DFT results

When AlCHf3N (P-3m1) is calculated with r2SCAN, the λ at the reflectance dip is 440 nm and the reflectance R(λ_dip) is 44 %.
When V4NiAuC2 (P-6m2) is calculated with r2SCAN, the real relative permittivity (n² − k²) at 633 nm is 1.4 and the optical dielectric constant (imaginary part, 633 nm) is 33.
We ran r²SCAN+rVV10 shifted to the HSE06 gap on Mg3(PO4)2·8H2O (C2/c) and found that its n (λ = 589 nm, E at 42° to c) is 1.51, its refractive index n along [010] at λ = 589 nm is 1.54 and its index of refraction at 30° to the a-axis for a wavelength of 589 nm is 1.55. In experiments on it, the refractive index is 1.52 (bobierrite, at 589 nm).
We ran r2SCAN on YSc5As6 (C2/m) and found that its 400–700 nm absorption cross section per volume of a sphere in water in the small-particle limit is 12 μm²/μm³ and its 700–1350 nm absorption cross section per volume of a sphere in water in the small-particle limit is 3.7 μm²/μm³.
When AsFe2LaN (Cmcm) is calculated with r2SCAN, the 5d orbital population per La atom (occupied states) is 1.8, the centre of gravity of the occupied La 5d states with respect to the Fermi energy is -3.43 eV, the 4f orbital population per La atom (occupied states) is 0.2, the centre of gravity of the occupied La 4f states with respect to the Fermi energy is -2.54 eV, the 3d orbital population per Fe atom (occupied states) is 6.6 and the centre of gravity of the occupied Fe 3d states with respect to the Fermi energy is -3.29 eV.
When IrPt2Rh5 (I4/mmm) is calculated with r2SCAN, the Drude plasma frequency is 7.25 eV, the root-mean-square Fermi velocity is 4.97 ×10⁵ m/s, the product of resistivity and mean free path is 5.00 ×10⁻¹⁶ Ω m², the plasma frequency along the direction where it is lowest is 6.60 eV, the maximum plasma frequency is 7.55 eV and the resistivity × MFP along the best axis is 4.60 ×10⁻¹⁶ Ω m².
When AlB6V2 (P6/mmm) is calculated with r2SCAN, the formation energy from the elements is -0.5 eV/atom.
We ran r2SCAN on NiPt2Zn (Cmmm) and found that its 400–700 nm absorption cross section per volume of a sphere in water in the small-particle limit is 15 μm²/μm³ and its 700–1350 nm absorption cross section per volume of a sphere in water in the small-particle limit is 4.3 μm²/μm³.
When Ni2Si4Y3 (C2/m) is calculated with r2SCAN, the real relative permittivity (n² − k²) at 633 nm is -0.61 and the optical dielectric constant (imaginary part, 633 nm) is 12.
When Al2Pd3Zr3 (P63/mcm) is calculated with r2SCAN, the V/N is 18 Å3/atom.
When AsNpTe (P21/m) is calculated with r²SCAN+rVV10, the Drude plasma frequency is 2.08 eV, the root-mean-square Fermi velocity is 3.99 ×10⁵ m/s, the product of resistivity and mean free path is 51.9 ×10⁻¹⁶ Ω m², the plasma frequency along the direction where it is lowest is 0.96 eV, the maximum plasma frequency is 2.71 eV and the resistivity × MFP along the best axis is 36.3 ×10⁻¹⁶ Ω m².
We ran r²SCAN+U on O4PuSc (R-3m) and found that its 2p orbital population per O atom (occupied states) is 4.7 and its centre of gravity of the occupied O 2p states with respect to the top of the valence band is -2.56 eV.